Computed values

[r2SCAN+SOC] Hf5Cd4Al (space group P4/mmm), +0.5% biaxial strain in the (001) plane: average DOS within approximately ±0.2 eV of the Fermi level = 0.841 states/eV per atom
[SevenNet-0 (machine-learned potential)] rhombohedral Ga4C3 (space group R-3m): bulk elastic modulus = 158 GPa
[OFR2] tetragonal AgPd2Cr (space group P4/mmm), at 4 gigapascals: calculated E_gap = 0.00 eV
[SevenNet-0 (machine-learned potential)] tetragonal GaCr7 (space group I4/mmm): ΔHf = -0.03 eV/atom
[r2SCAN+rVV10] trigonal GaIn3N3Sb (space group P3m1): mass per unit volume = 6.529 g/cc, average nearest-neighbour interatomic distance = 2.162 angstrom, lattice constant a = 3.362 angstrom, lattice constant c = 15.01 angstrom, mean distance d_avg of the 4 nearest atoms from the Ga site = 2.000 angstrom
[HSE] tetragonal PdNi3 (space group I4/mmm), NM calculation: calculated E_gap = 0.00 eV
[r2SCAN+D3(BJ)] monoclinic carbon tetrabromide (space group C2/c), at 4 gigapascals: longest C bond length in the first coordination shell = 1.943 angstrom, ΔV/V = -20.45 %
[vdW-DF3-opt2] orthorhombic TiSnAg2Te4 (space group Fmm2) (remark: doubtful: it includes the strain energy of another functional's geometry): ΔHf = -0.20 eV/atom